Simulation summary

- cubic Rh (No. 225), step running along the [010] direction on the (100) facet, 1 ML high, unreconstructed: r2SCAN+rVV10 on rescaled PBEsol geometries (remark: not checked against measurements; run without spin, though a magnetic state lies lower; not resolved from the numerical error) A in the step energy per length β(w) = β_0 + A/w² (w = terrace width) 67 meV Å
- orthorhombic TiSi2 (No. 70), phosphorus interstitial (P_i), most stable site, P takes a site of Si and pushes that atom out, P next to 4 Si and 4 Ti, host Si displaced off the lattice sites: r2SCAN q_Bader(P) -1.40 e, Bader atomic volume of phosphorus 17.8 Å3
- O3 adsorbed on Ru(0001) precovered with 0.6 cymene per nm², 1.59 nm² cell, cymene: p-cymene: RPBE//rev-vdW-DF2 (remark: the same calculation in rev-vdW-DF2 missed its lab check on clean surfaces; includes a transfer of charge that depends on the cell, and is probably overstated; an adsorbed state may be short-lived; only a state on top of the layer, and a chemisorbed one may have been missed; it may split as it lands) adsorbate binding energy (negative = attractive) -0.37 eV
- beta-Si3N4 (No. 176), substitutional carbon impurity at the silicon site (C_Si), charge -3, spin 1/2, about C1 symmetry, nucleus: N with 3 Si at 1.66 to 1.89 Å, 2.51 Å from the atom with the most spin: HSE06 (remark: this charge is never the stable one) smallest-magnitude principal value of the ¹⁴N hyperfine tensor 6.12 MHz, intermediate-magnitude principal value of the ¹⁴N hyperfine tensor 6.32 MHz, largest-magnitude principal component of the nitrogen-14 hyperfine interaction 12.3 MHz, core contribution to A_iso(¹⁴N) -1.58 MHz
- Zn–Sr pair (neutral atoms, isolated), lowest state found, referenced to the free atoms: scalar-relativistic PBE0 (remark: not checked against measurements) energy relative to the separated atoms at R = 2 Å 4.746 eV, energy relative to the separated atoms at R = 2.2 Å 2.869 eV, energy relative to the separated atoms at R = 2.4 Å 1.804 eV, energy relative to the separated atoms at R = 2.6 Å 1.096 eV, energy relative to the separated atoms at R = 2.8 Å 0.561 eV, energy relative to the separated atoms at R = 3 Å 0.245 eV
- gas-phase reaction Rh(MeCp)(chd) → Rh(MeCp) + chd, chd: 1,3-cyclohexadiene: PBE0-D3(BJ) (remark: not checked against measurements) bond dissociation energy at 298 K (as an enthalpy) 332.0 kJ/mol, ΔS_rxn at 298 K and 1 bar 212 J/(mol K)
- the reaction WOI* → WI* + O* on W(110): optB88-vdW//rev-vdW-DF2 (remark: this method puts whole depositions too far uphill; a pose with a barely broken bond is lower) ΔE_rxn (species adsorbed separately) 0.25 eV
- a-SiO2 (1 OH per 6 Si, Si36O75H6 supercell), one Ar atom, at the migration bottleneck of one glass model, centred 0.73 Å from the nearest atom before gas insertion, tightest contact 2.52 Å from guest Ar to host H: r2SCAN+rVV10 (remark: the glass is a bond-switching model) distance covered in the barrier-crossing hop 5.9 Å, maximum net host-atom displacement Δr_max for the jump 1.5 Å, barrier height of that single hop above the higher of its two minima, at coarser numerical settings 0.75 eV, E_m of that single hop from its lower-energy site (coarser settings) 1.03 eV
- substitutional N on the O site in amorphous Ga-Zn-O (Ga:Zn = 1:1), oxygen site, original nearest neighbors: Ga 1.83 Å, Zn 1.97 Å, Zn 2.07 Å, Zn 2.31 Å: DD-PBE0 (remark: a learned potential made the glass; not checked against measurements, and a related check on crystals missed; one site in one model) trap depth E_c − E_t (+/-) 1.85 eV, trap level E_t − E_v (+/-) 2.27 eV
- amorphous SiO2 surface with 4.1 OH groups per nm², band of the antisymmetric Si-O stretch of O bonded to two Si (one mode per cell) at the reacting site after the step O-H* + SiMe3Cl → O-SiMe3* + HCl, computational cell 1.5 nm² in area: rev-vdW-DF2 (remark: not checked against measurements; one small patch, and a learned potential made the glass; the product may have lower forms) surface-normal component of the infrared intensity per cell 240 km/mol
- one Ta atom on free-standing monolayer 1H-TaS2 with O in place of one S of the upper face, where it lands from below: rev-vdW-DF2 QTAIM charge of Ta 1.31 e, Hirshfeld spin moment of Ta 0.00 μ_B, net spin moment 0 μ_B, shortest Ta-S distance 2.31 Å, d_min(Ta-Ta) 2.62 Å
- loss of one H atom from adsorbed CHCCCH to the Mo(321) surface, leaving CHCCC* and H*: harmonic transition-state theory on rev-vdW-DF2 (remark: this method missed its lab check on barriers) decadic logarithm of the forward rate coefficient in s⁻¹ at 200 °C 8.0, decadic logarithm of the forward rate coefficient in s⁻¹ at 300 °C 8.9, decadic logarithm of the forward rate coefficient in s⁻¹ at 400 °C 9.5, lg(k_rev/s⁻¹) at 300 °C, site-normalised, unit coverages 4.6, log₁₀ of the surface reaction probability per collision from the gas phase at 300 °C 0.0